At the PBEsol level, the (100) surface of WGeSi (I4mm) (6.5 Å film) shows a workfunction of 4.94 eV.
According to r2SCAN, the (010) cotunnite-type PbF2 surface (t_film = 3.9 Å) has an EA of 2.00 eV.